PET-OMat-S (machine-learned potential) run on Cd2HgS3 (cadmium mercury sulfide) (space group Cmc21, #36) finished: alloy formation enthalpy from the P63mc parent compounds CdS and HgS = 2.149 meV atom⁻¹